Calculated properties

We ran DFT (PBEsol) on Ga₅AlIn₂Sb₂As₆ (Fmm2) and found that its mixing energy relative to InAl₃SbAs₃ and InGa₃SbAs₃ in the Pmm2 structure is 5.443 meV atom⁻¹.
We ran HSEsol on VTi₃Te₆ (R3̄) (remark: doubtful) and found that its maximum atom-resolved spin moment is 2.505 μB.
When Sb substituting for Te (next to 2 Cd and 2 Zn) in Cd3Zn2SeTe4 (F222) (1 in 12) is calculated with PET-OMat-S+D3(BJ) (machine-learned potential), the energy of substitution is 1.4 eV.
We ran DFT (PBEsol) on a neutral Ba-on-Bi antisite in BaAgBiS3 (P21/m) (24-atom cell) (remark: doubtful) and found that its net spin magnetisation per cell is 0.249 μB and its maximum atom-resolved spin moment is 0.040 μB.
We ran AM05 on a neutral Br vacancy (V_Br) (site 3 of 3) in BiSr₄Br₅ (C2/m) (30-atom host supercell, chemical potentials taken from the elemental phases) (remark: doubtful: it includes the strain energy of another functional's geometry) and found that its E_form is 5.0 eV.
When Bi₂Zn₂Ca(101̄1) surface (P3̄m1) (3.5 Å thick film) is calculated with DFT (PBEsol), the E_surf is 0.4 J/m².
When Nb₂TaHf₃C₆(010) surface (C2/m) (9.6 Å thick film) is calculated with DFT (PBEsol), the D(E) averaged from about 0.2 eV below to about 0.2 eV above E_F is 0.349 states/eV per atom.
We ran DFT (r2SCAN) on InSc₄C₂S(112̄0) surface (P6̄m2) (6.7 Å thick film) and found that its E_surf is 1.5 J/m².
We ran r2SCAN+rVV10 on Pb-site Cd (Cd_Pb) in PbO₂ (Pnma) (dopant: Cd, 25%) and found that its D(E) averaged from about 0.4 eV below to about 0.4 eV above E_F is 0.771 states/eV per atom.
We ran hybrid DFT (HSE06) on GaIn₃P₃Sb (Amm2) and found that its mean atomic volume is 26 A^3/atom.
When Mg₃SSe₂ (Cc) is calculated with MS0, the theoretical largest spacing between adjacent energy levels near the Fermi level is 3.825 eV and the theoretical gap between the highest occupied and lowest unoccupied levels is 3.825 eV.
When Ir substituting for Co in TaNbCo (Fmmm) (1 in 12) is calculated with DFT (PBEsol), the energy of substitution is -0.4 eV.